Computed values

[DFT (r2SCAN)] amorphous phase of InGaZnO4 (3 K/ps quench), O atom (bonded to 1 In, 2 Ga and 1 Zn; to 1 In, 1 Ga and 1 Zn without the defect; 3.43 Å from the defect) at an O vacancy (charge +2; the missing O was bonded to 3 In; nearest metals In at 2.2 Å, In at 2.3 Å, In at 2.4 Å, Zn at 2.8 Å and Ga at 3.4 Å) (remark: not checked against measurements; a learned potential made the glass; includes a lasting rearrangement of the glass; without the cell's charged background, about 0.2 eV higher per unit of positive charge; with the core hole its sign may differ): O 1s XPS binding energy shift (initial-state approximation) referenced to the mean of all O sites in the defect-free film = -0.42 eV, initial-state ΔBE(O 1s) vs. the same atom without the defect = -0.07 eV